LAK on r²SCAN geometries predicts that cubic BN (F-43m) doped with Si on 1.56% of the N sites (1.3×10²¹ cm⁻³) (periodic impurity array (q = 0), undoped r2SCAN latt. params., site sym. 3m, w/o SOC) (remark: not checked against measurements; another form is close in energy, and other methods may prefer it) has a calculated mean energy of the second-lowest minority-spin Si p level in the gap (above the valence band edge) of 2.70 eV, a calculated bottom of the second-lowest minority-spin Si p level in the gap (above the valence band edge) of 2.56 eV, a calculated top of the second-lowest minority-spin Si p level in the gap (above the valence band edge) of 2.91 eV, a filling of the second-lowest minority-spin Si p level in the gap of 0.0 % and a share on Si of the second-lowest minority-spin Si p level in the gap of 27 %.